DFT results

r2SCAN+SOC run on Ta2RuCo5 (Cmmm), tungsten substitutional on tantalum, on 1 of 8 sublattice sites (remark: doubtful: it includes the strain energy of another functional's geometry) finished: substitution energy = 0.71 eV
r²SCAN run on CaRu2Ga3 (Cmcm), Pd substituting for Ru, 1 in 8 finished: substitution energy = -0.87 eV
BEEF-vdW run on zinc blende GaSb (F-43m), platinum substitutional on gallium, on 1 of 16 sublattice sites (remark: doubtful) finished: substitution energy = 0.46 eV
r2SCAN+rVV10 run on CrHfCN (Cm), V substituting for Cr, 1 in 8 (remark: doubtful: it includes the strain energy of another functional's geometry) finished: substitution energy = -0.62 eV
HSE06 run on RuPd7 (Fm-3m), nickel substitutional on ruthenium, on 1 of 4 sublattice sites (remark: doubtful) finished: substitution energy = -0.64 eV
PBEsol run on RbMgCl3 (Pm-3m), antimony substitutional on magnesium, on 1 of 7 sublattice sites finished: substitution energy = 5.56 eV
r²SCAN run on AgCu2PS4 (Pmn21), Co substituting for Ag, 1 in 4 finished: substitution energy = 0.28 eV
HSE06 run on YRe4Si2 (P42/mnm), germanium substitutional on silicon, on 1 of 8 sublattice sites finished: substitution energy = 0.84 eV
PBEsol run on Pd6NiCu (P4/mmm), aluminum substitutional on nickel, on 1 of 4 sublattice sites finished: substitution energy = -2.81 eV
r²SCAN run on cubic BaSnO3, selenium substitutional on tin, on 1 of 8 sublattice sites finished: substitution energy = 4.42 eV
BLYP run on Sr3WO6 (R-3), tantalum substitutional on tungsten (site 1 of 2), on 1 of 4 sublattice sites finished: substitution energy = -0.28 eV
r²SCAN run on Pb3Sn3S4Se2 (P-1), gallium substitutional on tin (next to 3 S and 3 Se), on 1 of 9 sublattice sites (remark: doubtful: the cells may differ in a second way, such as a distortion that only some of them made, so their differences needn't come from the stated change) finished: substitution energy = 0.35 eV
HSE06 run on Ru2O5 (C2/c), nitrogen substitutional on oxygen (site 3 of 3), on 1 of 20 sublattice sites (remark: doubtful: the cell isn't fully relaxed) finished: substitution energy = 2.87 eV
PBEsol run on MnCoZn2 (P4mm), copper substitutional on zinc (next to 4 Co and 8 Zn), on 1 of 16 sublattice sites (remark: doubtful: it relaxed to a cell whose proportions differ from the given one's by over 8%) finished: substitution energy = 0.08 eV
LDA run on Mg2C3 (C2/m), Li substituting for Mg, 1 in 24 (remark: doubtful: it includes the strain energy of another functional's geometry) finished: substitution energy = 0.83 eV
r²SCAN run on stannite Cu2CdSnS4, gold substitutional on copper, on 1 of 8 sublattice sites finished: substitution energy = 0.90 eV
PBEsol run on InGa6As7 (I-4m2), antimony substitutional on arsenic (site 4 of 4), on 1 of 35 sublattice sites finished: substitution energy = 0.57 eV
MACE-MPA-0 (machine-learned potential) run on Mg6Rh2Pt (P-3m1), copper substitutional on rhodium, on 1 of 8 sublattice sites finished: substitution energy = 1.06 eV
MACE-MPA-0 (machine-learned potential) run on Fe2Si (P-3m1), Pt substituting for Si, 1 in 12 finished: substitution energy = 1.75 eV
PET-OMat-S (machine-learned potential) run on BaAg4As2 (P42/mnm), sulfur substitutional on arsenic, on 1 of 8 sublattice sites finished: substitution energy = -0.63 eV
HSE06 run on Sc5Ir6Sn (C2/m), niobium substitutional on scandium (site 2 of 3), on 1 of 10 sublattice sites finished: substitution energy = 1.50 eV
PBEsol run on RuFeIr6 (P4/mmm), cobalt substitutional on iron, on 1 of 4 sublattice sites (remark: doubtful) finished: substitution energy = 0.14 eV
LDA run on Cu9Zn2Ge (P4/mmm), cadmium substitutional on zinc, on 1 of 8 sublattice sites (remark: doubtful: it includes the strain energy of another functional's geometry) finished: substitution energy = 0.71 eV
PET-OMat-S (machine-learned potential) run on PtCu5 (Cm), gold substitutional on copper (site 5 of 5), on 1 of 30 sublattice sites finished: substitution energy = 0.19 eV
PET-OMat-S (machine-learned potential) run on LaScGa6 (P4/mmm), mercury substitutional on gallium (next to 8 Ga and 4 La), on 1 of 24 sublattice sites finished: substitution energy = 0.32 eV
HSE06 run on ZrPd6Ga (P4/mmm), indium substitutional on palladium (next to 2 Ga, 8 Pd and 2 Zr), on 1 of 24 sublattice sites (remark: doubtful: it includes the strain energy of another functional's geometry) finished: substitution energy = 0.05 eV
HSE06 run on SnGe2Si3N8 (R-3m), O substituting for N (next to 1 Ge and 3 Si), 1 in 16 (remark: doubtful: the cell isn't fully relaxed) finished: substitution energy = -1.43 eV
PBEsol run on Ca2NbNi3As4 (C222), lead substitutional on arsenic (site 3 of 3), on 1 of 12 sublattice sites finished: substitution energy = 2.01 eV
PBEsol run on MoAl4 (Cm), Pt substituting for Al (site 4 of 7), 1 in 24 finished: substitution energy = -0.91 eV
PET-OMAD-S (machine-learned potential) run on La2AuAl7 (P4mm), lead substitutional on aluminum (site 2 of 5), on 1 of 28 sublattice sites finished: substitution energy = 0.69 eV
SevenNet-l3i5 (machine-learned potential) run on Gd2Ti2O7 (Fd-3m), fluorine substitutional on oxygen (next to 4 Gd), on 1 of 28 sublattice sites finished: substitution energy = 0.49 eV
HSE06 run on In2Al3As3Sb2 (Imm2), tin substitutional on antimony (next to 4 Al), on 1 of 10 sublattice sites (remark: doubtful: it includes the strain energy of another functional's geometry) finished: substitution energy = 1.77 eV